Simulation summary

DFT (r2SCAN) gives Rb2LaSbSe4 (Cm) a volume of 33 Å³ per atom.

DFT (r2SCAN) predicts that UO2Cl2 (I4/mmm) has a net magnetic moment of 0.0 μB per atom.